Calculated properties

NaS (P6_3/mmc) / SevenNet-l3i5 (machine-learned potential) / relative total energy (P-62m phase taken as zero): 543.0 meV atom⁻¹